Calculated properties

| Compound | Symmetry | System | Theory | Remark | Result |
|---|---|---|---|---|---|
| Si–O bond cleavage in the silicon oxynitride cluster model Si(NH2)2(OH)-OSiH3 by H3PO4 in aqueous solution | - | 1 M etchant, 3 more waters treated explicitly, associative channel | ωB97M-V/C-PCM//B3LYP-D4 | this method missed its lab check | Gibbs energy of the third intermediate relative to the separated reactants (adduct, 25 °C) -40.3 kJ/mol; Gibbs energy of the fourth intermediate relative to the separated reactants (adduct, 25 °C) 5.8 kJ/mol; Gibbs energy of the fifth transition state relative to the separated reactants (Si-O breaks, 25 °C) 20.0 kJ/mol; Gibbs energy of the product complex relative to the separated reactants (25 °C) 7.1 kJ/mol |
| A15 Mo3Ga | Pm-3n | - | r2SCAN + Boltzmann transport with electron-phonon scattering | this method missed its lab check | phonon-limited resistivity at 295 K 25.4 μΩ cm; electron mean free path at 295 K, as ρλ over the phonon-limited resistivity 5.21 nm |
| Ag in place of one Ru atom 4.3 Å below the Al-terminated RuAl(100) surface | - | - | rev-vdW-DF2 | this method missed its lab check on pure metals | substitution energy (Ag taken from solid Ag, Ru returned to solid Ru) 0.49 eV |
| gaseous PtF6 | - | p = 10 Pa, p(N2) = 100 Pa | unimolecular rate theory on ωB97M-V//PBE0-D3(BJ) | this method missed its lab check on main-group rates; spin-orbit coupling is treated only roughly | log10 of an upper bound on the total one-step unimolecular decomposition rate in s⁻¹ (100 °C) -7.7; log10 of an upper bound on the total one-step unimolecular decomposition rate in s⁻¹ (200 °C) -3.0; log10 of an upper bound on the total one-step unimolecular decomposition rate in s⁻¹ (300 °C) -0.1; log10 of an upper bound on the total one-step unimolecular decomposition rate in s⁻¹ (400 °C) 1.7; temperature at which an upper bound on the total one-step unimolecular decomposition rate reaches 0.01 s⁻¹ 230 °C |
| Ni | Fm-3m | interstitial H, ferromagnetic, another low site, H next to 4 Ni, 1.54 Å from the nearest ideal Ni site | PBEsol on rescaled RPBE geometries | not checked against measurements | relative energy (above RPBE's most stable site, which has H next to 6 Ni; without zero-point energy) 0.33 eV |
| HiPr-amd adsorbed on Al/Co-terminated CoAl(110) | - | HiPr-amd: N,N'-diisopropylacetamidine | r2SCAN+rVV10//rev-vdW-DF2 | the same calculation in rev-vdW-DF2 missed its lab check; the program warned about an electronic state; the slab's lower magnetic state isn't used | adsorption energy (negative if bound) -1.97 eV; formation energy (against CH4(g), NH3(g) and H2(g)) 5.63 eV |
| electron-impact dissociative attachment of MoO2F2 gas forming MoO2F and F⁻ | - | - | B2GP-PLYP-D3(BJ)//ωB97X-D3(BJ) | not checked against measurements | thermochemical threshold energy at 0 K 2.34 eV |
| the reaction RuO(chd)* → RuO* + chd* on Ru(10-15) | - | chd: 1,3-cyclohexadiene | r2SCAN+rVV10//rev-vdW-DF2 | this method puts whole depositions too far uphill | reaction energy (each species adsorbed separately) -0.43 eV |
| F⁻ formation from gaseous RuH2F2 by electron-induced ion-pair dissociation, leaving a rearranged RuH2F⁺ fragment | - | - | PBE0-D3(BJ)//ωB97X-D3(BJ) | not checked against measurements | thermochemical threshold energy at 0 K 9.87 eV |
| C2/m β-Ga2O3 with 8.33% Hf-for-Ga substitution (3.2×10²¹ dopants per cm³) | - | neutral dopant in a periodic supercell, site coordinated by 6 O, undoped r2SCAN lattice parameters, without SOC | r²SCAN | not checked against measurements | Fermi level above the conduction band edge (undoped host with as many electrons in rigid bands) 1.895 eV; density of states at the Fermi level (undoped host with as many electrons in rigid bands) 3.6e+21 per eV per cm³ |
| Ni(CH2CHCH2)(CH2CHCH) adsorbed on Al/Ni-terminated NiAl(110) | - | - | r2SCAN+rVV10//rev-vdW-DF2 | the same calculation in rev-vdW-DF2 missed its lab check | formation energy (against Ni(s), CH4(g) and H2(g)) 6.73 eV |
| Mo(HN(CH3)2)(NH) adsorbed on Mo/N-terminated β-Mo2N(001) | - | - | optB88-vdW//rev-vdW-DF2 | the same calculation in rev-vdW-DF2 missed its lab check | formation energy (against Mo(s), CH4(g), NH3(g) and H2(g)) 1.04 eV |
| Er-doped polar orthorhombic ZrO2 (Pca2₁) with Er on 12.5% of cation sites and charge-compensating vacancies on 3.12% of O sites | - | fully relaxed, one Zr28Er4O62 special quasirandom structure (SQS), single-domain, x_1 along the long axis and x_3 along P, with P referenced to fluorite | HSE06 | not checked against measurements; a more distorted form of the stress-free polar phase is lower | elastic constant C11 330 GPa; elastic constant C22 372 GPa; elastic constant C33 384 GPa; elastic constant C23 131 GPa; elastic constant C13 106 GPa; elastic constant C12 133 GPa |
| non-crystalline In-Ga oxide of metal composition In:Ga = 2:1 | - | O atom (bonded to 4 In; 2.89 Å from the defect) at interstitial H (charge -1; as a hydroxyl; nearest metals Ga at 2.4 Å, In at 2.6 Å, In at 2.6 Å, Ga at 2.8 Å and In at 2.9 Å) | HSE06 on r2SCAN geometries | such values missed their lab check; a learned potential made the glass; metals trap two of the electrons, and in HSE06 such forms are almost never as stable as charge +1 | quadrupole coupling C_Q of ¹⁷O -2.18 MHz |
| amorphous In-Ga-Zn-O (In:Ga:Zn = 1:1:4) | - | O atom (neighbours Zn at 1.93 Å (which has 3 O), Zn at 1.96 Å (4 O), In at 2.08 Å (6 O), Zn at 2.25 Å (5 O); 3.24 Å from the defect) at an O vacancy (charge +1; the missing O was bonded to 4 Zn; nearest metals Zn at 1.9 Å, Zn at 1.9 Å, Zn at 2.7 Å, Zn at 2.7 Å and Zn at 3.4 Å) | HSE06 on r2SCAN geometries | a learned potential made the glass; it may ionize in a larger cell; this form is never the stable one in HSE06 | net s spin on the atom (in its PAW sphere) 0.004 electrons; net p spin on the atom (in its PAW sphere) 0.029 electrons |
| bare Co(0001) | - | reaction Ru(EtCp)(NC4H4) → Ru(EtCp)* + NC4H4* (Ru(EtCp)(NC4H4) = (ethylcyclopentadienyl)(pyrrolyl)ruthenium), 0.84 nm² cell, gas at 10 Pa | transition-state theory on r2SCAN+rVV10 | this method missed its lab check on sticking probabilities; crowded by its periodic images; from a constrained structure, not a true saddle; the adsorbed molecule has a nearly broken bond; the product can fall back, so it assumes a further step that takes 1 s; with estimated vibrations | log10 of the net rate per site in s⁻¹, ignoring competing reactions (150 °C) -5.7; log10 of the net rate per site in s⁻¹, ignoring competing reactions (250 °C) -4.5; log10 of the net rate per site in s⁻¹, ignoring competing reactions (350 °C) -3.6; log10 of the net rate per site in s⁻¹, ignoring competing reactions (450 °C) -3.0 |
| Ga dangling bond back-bonded to three N atoms near the Al2SiO5/GaN(0001) interface | - | 0.9 Å into the GaN from interface 1, the Ga face, (0001), of GaN against Al2SiO5, total charge 0, reaction: Ga• + HF → Ga-F + H | r2SCAN + harmonic transition-state theory | one path at one site in one model; only H's modes are counted, with one too many at the saddle; no tunnelling; not checked against measurements | kinetic isotope effect on the reverse rate, hydrogen over deuterium (at 125 °C) 0.7; kinetic isotope effect on the reverse rate, hydrogen over deuterium (at 400 °C) 0.9 |
| bromine incorporated at one Si lattice site 4.4 Å beneath the Si-terminated (111) surface of TiSi2 (C54) | - | indexed with a < b < c | r2SCAN+rVV10 on rescaled rev-vdW-DF2 geometries | the same calculation in rev-vdW-DF2 missed its lab check on pure metals; the clean surface is partly reconstructed | substitution energy (Br taken from gaseous HBr minus ½ H2, Si returned to solid Si) 2.35 eV |
| hydroxylated monoclinic HfO2(-111), with 2.3 terminal OH and 2.3 bridging OH per nm² | - | surface O atom (bonded to H and Hf, and to Zr of the adsorbate; level with the adsorbate-free surface's top heavy atom) beside intact adsorbed Zr(NMe2)4, coverage 0.76 per nm² | r2SCAN+rVV10 | at best metastable, as a reacted form is lower | bond length O-H 0.96 Å; bond length O-Hf 2.12 Å; bond length O-Zr (to the adsorbate) 2.17 Å |
| a shorted capacitor of tetragonal (P4mm) PbTiO3 (001) between RuO2-ended SrRuO3(001) electrodes | - | 9 cation planes thick, ending in PbO, cubic perovskite SrRuO3 strained to fit the film, abrupt single-domain model | LDA on r2SCAN+rVV10 geometries | not checked against measurements; the film is so thin that its interfaces distort its middle; a band edge may be pinned at the Fermi level | out-of-plane electric field in the film (negative if it opposes the polarization) -3.5 MV/cm |
| the aqueous conversion of [Hf(C2H5NO2)(OH)2(H2O)3]²⁺ (distorted pentagonal bipyramidal, singlet, ligand bound by 2 carboxyl O, protonated at amine N) to [Hf(C2H5NO2)(OH)2(H2O)5]²⁺ (dodecahedral, singlet, ligand bound by 1 carboxyl O, protonated at amine N) | - | balanced by liquid water; ligand, in any protonation state: glycinate | r2SCAN-D4/SMD//B3LYP-D4 with no outer waters | not checked against measurements | standard Gibbs energy change at 25 °C 22.4 kJ/mol |
| anatase TiO2 with 1 La for Ti and 1 interstitial H in 16 formula units | - | lowest arrangement found, stress-free, space group Pm, the ideal anatase cell's axes a ≤ b, single domain at 0 K and fixed strain | LDA | the same calculation in r2SCAN+rVV10 missed its lab check | mean static permittivity 38.6; static permittivity along a 43.1; static permittivity along b 46.7; static permittivity along c 26.1 |
| N on O's site in a stack of amorphous Al2O3 between Mo(110) electrodes | - | 1.1 Å from the electrode's outer plane at interface 1, at a site bonded to 1 Al + 3 Mo, 8.9×10¹³ per cm² | r²SCAN | one site in one model; only its sign was checked against measurements | shift of the electron barrier (positive if the effective work function rises) 0.00 eV |
| amorphous Al2O3 with 7.2 F atoms/nm² | - | surface Al atom (bonded to 2 F and 2 O, and to O of the adsorbate; 1.2 Å below the adsorbate-free surface's top heavy atom) beside adsorbed atomic O, surface coverage 0.90 nm⁻² | PBEsol ΔSCF on r2SCAN+rVV10 geometries | its lab check passed, but had no case like this; one small patch, and a learned potential made the glass; the surface is metastable, as it has a lower form; its calibration, in a metal, may not carry over; a bond of the surface opens | core-level Al 2p3/2 binding energy (from the vacuum level of the adsorbate-free surface, calibrated to one measured line) 80.30 eV |
| otherwise H-covered Ge(001)-2×1, with its top layer of Si | - | band of the bend of SiH bonded to Cl and two Ge (the higher in wavenumber of 2 such; one mode per cell) at the reacting site before the step Cl* + H* → HCl(g) (with both atoms from the first of two neighbouring top atoms that aren't dimerised (SiH-Cl and SiH-H); each site atom also has an outer H), A_cell = 2.6 nm² | GGA-PBEsol | not checked against measurements | infrared intensity (per cell, field normal to the surface) 16 km/mol |
| amorphous In-Ga-Zn oxide (In:Ga:Zn = 10:1:1) | - | O atom (of a hydroxyl; neighbours In at 2.23 Å (which has 6 O), In at 2.35 Å (6 O), In at 2.41 Å (6 O); H at 0.971 Å; 0.97 Å from the defect) at interstitial H (charge +1; as a hydroxyl; nearest metals In at 2.5 Å, In at 2.6 Å, In at 2.6 Å, In at 2.9 Å and In at 3.1 Å) | r²SCAN | such values missed their lab check; a learned potential made the glass | quadrupole coupling C_Q of ¹⁷O -6.45 MHz; field-gradient asymmetry η 0.42 |
| SiMe3Cl adsorbed on hydroxylated bixbyite In2O3(111), with 3.4 bridging OH per nm² | - | coverage 0.56 per nm², reacted: split into SiC3H9 (on O) and Cl (on In), 1 Si-Cl bond opened | ωB97M-V//r2SCAN+rVV10 | not checked against measurements; other products may be lower | reactive adsorption energy from the gas (negative if exothermic) -2.01 eV |
| WSi2 | I4/mmm | free-standing 1.06 nm diameter [100] nanowire, 21 atoms per repeat, as W7Si14 | r²SCAN | magnetic here, unlike the bulk, perhaps spuriously; functionals differ widely on its moments; its moments gain little, and may vanish with more k-points | density of states at the Fermi level 0.509 states/(eV atom) |
| F-doped β-Ga2O3 (C2/m, 1.67% of O sites substituted, 9.5×10²⁰ cm⁻³) | - | dopants: neutral and periodic, site neighbors: 3 Ga (1 tetrahedral), lattice: undoped r2SCAN, site symmetry: m, SOC: off | HSE06 on r2SCAN geometries | not checked against measurements; another form is close in energy, and other methods may prefer it | shift of the valence band edge on doping (aligned at the host's cores) -0.026 eV; spectral weight kept by the valence band edge 95 %; share of the valence band edge on F 0.1 %; shift of the conduction band edge on doping (aligned at the host's cores) -0.181 eV; spectral weight kept by the conduction band edge 99 %; share of the conduction band edge on F 0.5 % |
| bare Si0.5Ge0.5(100), with buckled dimers (p(2×2)) | - | Cl atom (bonded to Si of the surface) of reacted SiMe3Cl (split into C3H9Si (on Ge) and Cl (on Si)), coverage 0.82 per nm² | HSE06 ΔSCF on r2SCAN+rVV10 geometries | its lab check passed, but had no case like this; one random arrangement of the alloy; other products may be lower | core-level Cl 2p3/2 binding energy (from the vacuum level of the adsorbate-free surface, calibrated to one measured line) 203.83 eV |
| the gas-phase dissociative electron attachment e⁻ + SnF(OH) → SnF + OH⁻ | - | - | CCSD(T)//ωB97X-D3(BJ) | not checked against measurements | thermochemical threshold energy at 0 K 2.39 eV |
| InAs | - | Mg_In center, q = -1, n_def = 1 × 10²⁰ cm⁻³, no scattering by free carriers | r2SCAN + T-matrix and Boltzmann transport | this method missed its lab check on dopants that give free carriers; the defect's scattering is probably a little low; the change in the bonds probably reaches beyond the atoms calculated; the host's gap nearly or wholly closes in this functional | lattice thermal conductivity at 300 K (with only the defect's force-constant change) 20.2 W/(m K) |